Simulation summary

cubic RhCuAl2 (space group Fm-3m, cubic) (strained +3.38% in shear between [001] and [110]) was studied in optB88-vdW, where its calculated E_g equals 0.00 eV. orthorhombic AgInPBr (space group I212121, orthorhombic) was studied in DFT (r2SCAN), where its calculated E_g equals 0.89 eV. Within AM05, SnSiO4 (space group P2) (on the lattice of TiSiO4) is found to have a calculated E_g of 2.73 eV. Within HSE06@PBE, tetragonal Al3PAs2 (space group I-4m2, tetragonal) is found to have a calculated E_g of 2.09 eV. Within GW (G₀W₀@PBE), orthorhombic ordered Hf0.5Zr0.5O2 (space group Pmmn, orthorhombic) is found to have a calculated E_g of 5.85 eV. Within DFT (PBEsol), orthorhombic In4Al2P3As3 (space group Pmm2, orthorhombic) ((001) biaxial strain, ε = -2%) is found to have a calculated E_g of 0.64 eV. Within GW (G₀W₀@PBE), orthorhombic InI (space group Cmcm, orthorhombic) is found to have a calculated E_g of 2.02 eV. Within HSE06@PBE, InGaCl2Br2 (space group C2/m) is found to have a calculated E_g of 2.65 eV. monoclinic Ga2AlSb3 (space group Pm, monoclinic) (under uniaxial strain of +1% in the [001] direction) was studied in DFT-LDA, where its calculated E_g equals 0.16 eV. Within DFT-LDA, orthorhombic AlB7P8 (space group Pmm2, orthorhombic) (at 4 GPa) is found to have a calculated E_g of 0.00 eV. Within DFT (PBE), TaCrMo2N4 (space group P-6m2) (-2.25% uniaxial strain along [11-20]) is found to have a calculated E_g of 0.00 eV. ZnO (space group P63/mmc) was studied in HSE06+D3(BJ), where its calculated E_g equals 2.33 eV. When ZnO (phase not stated) is measured, the band gap is 3.37 eV (bulk literature value).